Simulation summary

[ωB97M-V//ωB97X-D3(BJ)] dissociative electron capture by gaseous ZrCl4(OH2) to give ZrCl3(OH2)⁻ and atomic chlorine (remark: not checked against measurements; a ground state's spin is unsure): thermochemical threshold energy at 0 K = 3.61 eV
[harmonic transition-state theory on r2SCAN+rVV10//rev-vdW-DF2] scission of SiClF2* into SiClF* and F* on the (011) face of IrSi terminated by Si (axes b < a < c) (remark: the same calculation in rev-vdW-DF2 missed its lab check on barriers): log10 of the forward rate constant in s⁻¹ (200 °C) = 9.6, log10 of the forward rate constant in s⁻¹ (300 °C) = 10.1, log10 of the forward rate constant in s⁻¹ (400 °C) = 10.4, log10 of the backward rate constant in s⁻¹ (300 °C, per site at unit coverages) = 5.8
[DFT (LDA)] wurtzite GaN co-doped with Be (12.5% of cation sites) and Ti (12.5% of cation sites), fully relaxed, single Ga36Be6Ti6N48 SQS (remark: not checked against measurements): lattice constant a = 3.128 Å, lattice constant c = 5.047 Å
[DD-r2SCAN] diamond (C), Ga at a substitutional site (Ga(C)), net spin moment: 1 μB for charge 0, 0 μB for charge -1 (remark: such values missed their lab check): relaxation energy (charge 0, from the geometry of charge -1) = 0.23 eV, Huang Rhys factor (charge 0, from the geometry of charge -1) = 2.8, effective phonon energy (charge 0, along the 0/-1 configuration coordinate) = 81 meV, relaxation energy (charge -1, from the geometry of charge 0) = 0.26 eV, Huang Rhys factor (charge -1, from the geometry of charge 0) = 2.8, effective phonon energy (charge -1, along the 0/-1 configuration coordinate) = 92 meV
[DFT-r2SCAN] Er-doped wurtzite GaN with Er on 25% of cation sites, zero stress, one Ga36Er12N48 SQS supercell, best unconstrained minimum-energy path found for switching 48 f.u. (remark: not checked against measurements): switching barrier = 91.2 meV per formula unit
[RPBE//rev-vdW-DF2] breakdown of COH already adsorbed on Si-terminated Mo5Si3(110) into OH* and adsorbed C (remark: not checked against measurements): reaction energy (each species adsorbed separately) = -0.06 eV
[rev-vdW-DF2] (100) face of bare copper, ordered monolayer of the phosphonic acid C8H19O3P (R-PO(OH)2 → RPO3H* + ½ H2, R = octyl) (remark: not checked against measurements; a small difference, which magnifies errors): reaction energy per added molecule (on going from 3.94 to 4.51 per nm², negative if favourable) = -3.4 eV
[optB88-vdW//rev-vdW-DF2] reaction step from N(CH3)2* and N2H4* to HN(CH3)2* and NH2NH* on the W(110) facet (remark: not checked against measurements): reaction energy (each species adsorbed separately) = -0.62 eV
[r2SCAN+rVV10] H-precovered Si0.75Ge0.25(001)-(2×1), reaction site excepted, reaction Cl* + H* → HCl(g) (recombinative desorption) at neighbouring atoms of two dimers in one row (Si-Cl and Si-H), lateral cell area of 2.41 nm² (remark: one random arrangement of the alloy; the saddle may be that of another motion): zero-point correction to the activation barrier = -0.05 eV
[transition-state theory with Eckart tunneling on ωB97M-V//ωB97X-D3(BJ)] gas-phase addition reaction of MoO2F2 with H2 giving Mo(OH)2F2 (remark: not checked against measurements; needs a change of spin, so may be far slower; may be far slower at low pressure; a path in another spin may be far faster): log10 of the reaction probability per collision (100 °C, singlet path, high-pressure limit) = -30.9, log10 of the reaction probability per collision (200 °C, singlet path, high-pressure limit) = -25.9, log10 of the reaction probability per collision (300 °C, singlet path, high-pressure limit) = -22.3, log10 of the reaction probability per collision (400 °C, singlet path, high-pressure limit) = -19.6
[DFT-HSE06] monoclinic HfO2 (P21/c), interstitial Ti atom (Ti(i)), net spin moment: 1 μB for charge +1, 0 μB for charge 0 (remark: the spin is unsure; the host also self-traps holes; such values missed their lab check): emission width at 0 K (hole capture at charge 0) = 0.46 eV
[r2SCAN+rVV10] one Sn adatom on unsupported graphene with a double vacancy whose 4 dangling bonds are each capped by one H, as adsorbed (remark: this method missed its lab check): distance from the sheet's mid-plane = 2.02 Å
[RPBE//r2SCAN+rVV10] clean (111) surface of Ir, reaction OH* → O* + H* (ligand's decomposition on a metal; following H2O → OH* + H), lateral cell area of 1.02 nm²: activation barrier = 0.96 eV, reverse barrier = 1.12 eV
[r2SCAN+rVV10] amorphous AlN, one He atom (remark: not checked against measurements; a learned potential made the glass; in some cells counted from a lower form of the glass): barrier to permeation (highest point of the easiest path through the glass, relative to the free gas, median over 5 cells) = 2.44 eV, barrier to permeation with zero-point energy (highest point of the easiest path through the glass, relative to the free gas, median over 5 cells) = 2.53 eV, barrier to diffusion (highest point of the easiest path through the glass, relative to the lowest site, median over 5 cells) = 1.86 eV, barrier to diffusion with zero-point energy (highest point of the easiest path through the glass, relative to the lowest site, median over 5 cells) = 1.89 eV
[PBE0-D3(BJ)/SMD//B3LYP-D4] Si-Si scission by H2O(l) (Si model cluster: SiF3-SiH3), associative reaction in pure water with 3 more waters included explicitly (remark: this method missed its lab check): Gibbs energy of the reactant complex relative to the separated reactants (25 °C) = 23.8 kJ/mol, Gibbs energy of the first transition state relative to the separated reactants (Si-O forms and H transfer, 25 °C) = 52.4 kJ/mol, Gibbs energy of the intermediate relative to the separated reactants (adduct, 25 °C) = 18.2 kJ/mol, Gibbs energy of the second transition state relative to the separated reactants (Si-Si breaks and 3 H transfers, 25 °C) = 96.1 kJ/mol, Gibbs energy of the product complex relative to the separated reactants (25 °C) = -73.9 kJ/mol
[RPBE//r2SCAN+rVV10] bare cobalt(0001), reaction C4H9S* → C4H8 + SH* at a full inhibitor layer of butanethiol (bound by BuSH → C4H9S* + ½ H2; 6.1 per nm²), slab cell with a surface area of 1.47 nm² (remark: r2SCAN+rVV10 missed its lab check on layers' densities and losses; a higher saddle may lie on the way): activation barrier = 2.48 eV
[DFT-r2SCAN] TiSi2 (Cmcm), free-standing 0.46 nm thick (110) film, 8 atomic layers, both faces Si-terminated and cut 0.40 Å above the next Si layer: density of states at the Fermi level = 0.657 states/(eV atom)
[DFT-r2SCAN] amorphous phase of In-Ga-Zn-O with 1:2:1 cation stoichiometry, Zn atom (bonded to 4 O; 3.59 Å from the defect) at an O vacancy holding one H (charge +1; as H on metal; the missing O was bonded to 3 Ga; nearest metals Ga at 1.9 Å, Ga at 2.3 Å, Ga at 2.3 Å, Zn at 2.5 Å and Ga at 3.4 Å) (remark: such values missed their lab check; a learned potential made the glass): quadrupole coupling C_Q of ⁶⁷Zn = 33.0 MHz, field-gradient asymmetry η = 0.31
[LAK on r2SCAN geometries] low-density non-crystalline InGaZnO4 (mass density 5.24 g/cm³), In atom (bonded to 4 O at 2.03 to 2.08 Å), melt-quench model no. 8, without defects (remark: such values missed their lab check, which had only other elements; a learned potential made the glass): quadrupole coupling C_Q of ¹¹⁵In = 254 MHz
[DFT-r2SCAN] MoP (P-6m2), free-standing 0.8 nm thick (0001) film, 5 atomic layers, both faces Mo-terminated, with 5.5 Cl atoms/nm² adsorbed in an ordered layer on the top face, 300 K, current along [11-20] (remark: not checked against measurements; the adsorbed atoms are so close that they probably repel and overlap; for the clean film: magnetic here, unlike the bulk, perhaps spuriously; for the clean film: functionals differ widely on its moments): ratio to the clean film's ballistic conductance (along the same crystal direction) = 0.925
[transition-state theory on r2SCAN+rVV10] otherwise clean Si(001)-2×1, reaction SiHCl2* → SiCl2* + H* (decomposition of an adsorbed fragment; the group's H moves to a surface Si atom that is three or more bonds from its site, and its Si atom bonds to a surface Si atom that is two bonds from its site) at the two atoms of one dimer (Si-SiHCl2 and Si-H), 2.36 nm² cell (remark: this method missed its lab check on barriers; a lower path may exist): log10 of the rate constant of crossing the barrier in s⁻¹ (from the start of the path, 400 °C) = 1.1, log10 of the rate constant of crossing the barrier in s⁻¹ (from the start of the path, 600 °C) = 3.6, log10 of the rate constant of crossing the barrier in s⁻¹ (from the start of the path, 800 °C) = 5.2, log10 of the rate constant of crossing the barrier in s⁻¹ (from the start of the path, 1000 °C) = 6.4
[r2SCAN+rVV10] freestanding anatase (I41/amd) TiO2 (101) slab with 4 cation layers, 2×1 cell of area 39 Å², 2 O on each side replaced one-for-one with NH (remark: not checked against measurements; these methods wrongly put other TiO2 phases below rutile): energy relative to the bulk rutile (P42/mnm) phase and free NH3 and H2O at 0 K = 479.1 meV per cation, energy of the crystal that it was cut from relative to the bulk rutile (P42/mnm) phase = -4.3 meV per cation
[r2SCAN+rVV10] hydroxylated bixbyite In2O3(111) surface with 3.4 bridging OH groups per nm², surface In atom (bonded to 5 O, and to O of the adsorbate; 1.7 Å below the adsorbate-free surface's top heavy atom; one of 3 alike) beside the adsorbed product of the step OH* + MeSO3H → O3SMe* + H2O, adsorbed at an areal density of 0.56/nm² (remark: the product may have lower forms): shortest bond length In-O = 2.11 Å, longest bond length In-O = 2.25 Å, bond length In-O (to the adsorbate) = 2.33 Å
[ωB97M-V//ωB97X-D3(BJ)] gaseous CoCl(NCMe), name: (acetonitrile)chlorocobalt (remark: not checked against measurements; a ground state's spin is unsure): adiabatic electron affinity (the anion is rearranged) = 0.71 eV
[r2SCAN+rVV10] a-SiO2 with a surface OH coverage of 4.1 per nm², dicarbonyl(cyclopentadienyl)cobalt adsorbed, slab cell with a surface area of 1.45 nm² (remark: not checked against measurements; one patch of a glass that a learned potential made; the slab has a lower form): molecular adsorption energy (negative if bound) = -0.98 eV
[DFT-HSE06] near-interface Si DB (three Si back bonds) with extra F in HfO2/Si(001), 0.7 Å deep in Si, interface 2, bottom Si(001)/HfO2 interface (remark: one site in one model; shallow levels aren't counted; a lower structure may be missing; the passivant also bonds to other atoms): stable charge across the gap of Si = 0.00 e
[LAK on r2SCAN geometries] amorphous In-Ga-O with In:Ga = 1:2, O atom (bonded to 1 In and 2 Ga; 3.07 Å from the defect) at an O vacancy holding two H (charge 0; as two H on metals; the missing O was bonded to 4 Ga; nearest metals Ga at 1.6 Å, Ga at 2.1 Å, Ga at 2.3 Å, Ga at 2.3 Å and Ga at 3.2 Å) (remark: such values missed their lab check; a learned potential made the glass): quadrupole coupling C_Q of ¹⁷O = 4.89 MHz
[rev-vdW-DF2] B2* on Mo(321): net Bader charge on the adsorbate = -1.22 e, work function change on adsorption (one adsorbate per 1.11 nm²) = 0.15 eV, highest harmonic wavenumber of the adsorbate = 678 cm-1
[ωB97M-V//ωB97X-D3(BJ)] gas-phase dissociation CoCp⁻ → Co⁻ + Cp (remark: not checked against measurements; a structure keeps a stray imaginary mode): dissociation energy at 0 K = 2.73 eV
[DFT-HSE06] an O vacancy with added NH near the interface of amorphous HfO2 on amorphous In2O3, 5.4 Å into the amorphous HfO2 from interface 1 (remark: one site in one model; a metastable level; this method missed its lab check): transition level above valence band of amorphous In2O3 (+1/0) = 1.02 eV
[HSE06-D3//r2SCAN+rVV10] MoO2Cl2/hydroxylated bixbyite Y2O3(111), bridging OH density 3.1 nm⁻², molecularly adsorbed at 0.52 per nm² (remark: not checked against measurements; at best metastable, as a reacted form is lower in r2SCAN+rVV10): adsorption energy (negative if bound) = -3.11 eV
[TASK on r2SCAN+rVV10 geometries] short-circuited capacitor of tetragonal P4mm KNbO3(001) with Ru-terminated RuAl(001) electrodes, 17 cation layers, NbO2-terminated, CsCl-type RuAl strained to match the film, abrupt interfaces, single domain (remark: not checked against measurements; the electrode is strained by up to 5.8%; sensitive to the k-mesh; carriers spilled into the film in r2SCAN+rVV10, so barriers and fields reflect a pinned band edge, not the interface): out-of-plane electric field in the film (negative if it opposes the polarization) = -3.2 MV/cm